Simulation summary

When TlSe-type In0.5Ga0.5Te (under uniaxial strain of +3% in the [100] direction) is calculated with r2SCAN meta-GGA (remark: doubtful: the gap is so narrow that the bands may be crossed or inverted), the calculated band gap Eg is 0.12 eV.
When Zr2Sn3Se10 (C2/m) (+1.6% uniaxial deformation along [010], cell otherwise fixed) is calculated with rev-vdW-DF2 (remark: doubtful: the gap is so narrow that the bands may be crossed or inverted), the calculated band gap Eg is 0.11 eV.
When Nb2MoO8 (Cmm2) (under uniaxial strain of -2.4% in the [010] direction) is calculated with HSE06 hybrid DFT, the calculated band gap Eg is 2.71 eV.
When NbPdSi (Pnma) (-2.4% biaxial strain in the (010) plane) is calculated with HSEsol+SOC, the calculated band gap Eg is 0.00 eV.
When Mg3LuSc2N3O3 (C2/m) is calculated with AM05, the calculated band gap Eg is 0.67 eV.
When Pd3In (Fm-3m) is calculated with HSE06 hybrid DFT, the calculated band gap Eg is 0.00 eV.
We ran evGW0@r2SCAN on Ga2Si2Se7 (C2/m) and found that its calculated band gap Eg is 0.85 eV.
We ran DD-r2SCANH on weberite-type La3NbO7 (Pnma) and found that its calculated band gap Eg is 5.00 eV. In experiments on La3NbO7 (phase not stated), the band gap is 3.9 eV (powder).